Calculated properties

Compound, Case, Functional, Remark, "Al 2p binding energy relative to the Fermi level, calibrated to one measured line [eV]"
a-Al₂O₃ with W(110) top and bottom electrodes, Al atom (bonded to 3 O at 1.81 to 2.02 Å and 1 W at 2.69 Å; 2.6 Å into the amorphous Al2O3 from the electrode's outer plane) in a stack, PBEsol ΔSCF on r2SCAN geometries, "atoms' shifts narrowly missed their lab check; one small model of the interface; the stack has a lower, rebuilt form; the oxide's binding energies are probably too high", 73.98
TiN(001)/a-Al₂O₃/TiN(001) stack with 5.2 extra O atoms per nm², added Al atom (bonded to 5 O at 1.84 to 2.02 Å and 1 N at 2.04 Å; 2.0 Å into the amorphous Al2O3 from the electrode's outer plane) at Al on Ti's site (2.0 Å into the amorphous Al2O3 from the electrode's outer plane) in a stack, r2SCAN ΔSCF, "atoms' shifts narrowly missed their lab check; one small model of the interface; the stack has a lower, rebuilt form; includes a wider rearrangement of the stack; atoms move off their sites; the oxide's binding energies are probably too high", 74.43